{"formula": "orthorhombic NSbSr4Te", "sg": "Cmcm", "xc": "r2SCAN+rVV10", "volume per atom [A^3/atom]": 30.9}
{"formula": "monoclinic BiGaRh2S6", "sg": "P21/m", "xc": "r2SCAN meta-GGA", "volume per atom [A^3/atom]": 20.0}
{"formula": "Tb2Fe3Si5", "sg": "P4/mnc", "xc": "r2SCAN meta-GGA", "volume per atom [A^3/atom]": 14.7}
{"formula": "monoclinic Au6Ba2PdPt", "sg": "C2/m", "xc": "r2SCAN meta-GGA", "volume per atom [A^3/atom]": 24.4}